(0001)-oriented hexagonal La2O3 with a hydroxylated surface carrying 10.0 OH sites per nm², Cl atom (in Cl2HSi; bonded to Si; accepting an H bond from O; one of 2 alike) of reacted SiHCl3 (split into Cl2HSi (on O) and Cl (on La)), coverage 0.83 per nm² by r2SCAN+rVV10 (remark: one of several forms of this termination; the surface is metastable, as it has a lower form; other products may be lower) -> r(Cl-Si) 2.06 Å, accepted H-bond length (H···acceptor, O donor) 2.42 Å, height z (z = 0 at the top heavy atom of the adsorbate-free surface) 2.6 Å
clean (10-10) surface of β-Si3N4, Cl atom (in ClH2Si; bonded to Si) of reacted SiH2Cl2 (split into ClH2Si (on N) and Cl (on Si)), coverage 0.76 per nm² by r2SCAN+rVV10 (remark: other products may be lower) -> r(Cl-Si) 2.07 Å, height z (z = 0 at the top heavy atom of the adsorbate-free surface) 2.6 Å
bare In0.5Ga0.5As(110) surface, Cl atom (in ClH2Si; bonded to Si) of reacted SiH2Cl2 (split into ClH2Si (on As) and Cl (on Ga)), coverage 0.69 per nm² by r2SCAN+rVV10 (remark: the alloy is an ordered stand-in; other products may be lower) -> r(Cl-Si) 2.10 Å, height z (z = 0 at the top heavy atom of the adsorbate-free surface) 1.4 Å